r²SCAN+rVV10 predicts that the ligand transfer F* + Zn(C2H5)2 → C2H5* + ZnF(C2H5), which hands C2H5 to a top Al atom (originally bonded to 5 F) on amorphous form of AlF3 (1.39 nm² supercell) (remark: not checked against measurements; one site of one small amorphous model) has an E(most strongly bound state found) − E(separated reactants) of -1.50 eV and an E(separated products) − E(most strongly bound state found) of 2.20 eV. rev-vdW-DF2 predicts that the reaction Ti(CH3NCH2)(N(CH3)2)* → Ti(N(CH3)2)* + CH3NCH2* on Al-terminated Al3Ti(110) precovered with 8.6 C per nm² (supercell area of 1.4 nm²) (remark: the layer has a lower arrangement that the search missed; the barrier may be too high, as the path starts above the reactants' lowest state; the surface itself rearranges; may include a further rebuilding of the surface) has a Ti–N distance in the transition state, breaking bond of 2.61 angstrom, a ν_imag of the transition state (magnitude, slab frozen) of 60 cm^-1 and a ZPVE correction to the forward barrier height of -0.06 eV. r²SCAN+rVV10 predicts that the band of the torsion of OH bonded to Hf (mixed with the Hf-O stretch of OH bonded to Hf; 3 modes per cell) on hydroxylated m-HfO2(-111) with 2.3 terminal and 2.3 bridging OH groups per nm² (1.3 nm² surface cell) (remark: such values missed their lab check in r2SCAN+rVV10) has an intensity-weighted ⟨ν̃_harm⟩ of 533 cm^-1 and a vibrational wavenumber in the harmonic approximation with hydrogen exchanged for deuterium of 402 cm^-1. LAK with a full core hole on r²SCAN geometries predicts that an O atom (neighbours Ga at 1.86 Å (which has 5 O), Ga at 1.93 Å (5 O), In at 2.44 Å (6 O); 2.87 Å from the defect) at an O vacancy (charge +2; the missing O was bonded to 1 In and 2 Ga; nearest metals Ga at 2.1 Å, Ga at 2.4 Å, Ga at 2.8 Å, In at 3.2 Å and Ga at 3.4 Å) in non-crystalline In-Ga oxide of metal composition In:Ga = 1:2 (broadening of 1 eV, energy axis shifted so the ZnO peak matches experiment) (remark: such values missed their lab check; a learned potential made the glass; includes a lasting rearrangement of the glass) has an onset energy of the oxygen K-edge NEXAFS spectrum at the 0.25 Mb level of 531.22 eV, an O K-edge absorption centroid position in the 528–548 eV window of 538.29 eV, an oxygen K-edge absorption peak energy (1st of 4 peaks) of 532.6 eV, an O K-edge photoabsorption peak location (no. 2 of 4) of 535.9 eV, an O K-edge XAS peak energy E_peak (3rd of 4) of 538.3 eV and an oxygen K-edge absorption peak energy (4th of 4 peaks) of 547.0 eV.